We ran r2SCAN+rVV10 with HSE06 band edges on P2₁/m HfTe₃(001) on P4/nmm PrSF(001) (remark: this method failed a lab check: a barrier's change between two metals on one substrate; 4f levels left out) and found that its electron barrier is 0.687 eV and its hole barrier is 1.39 eV.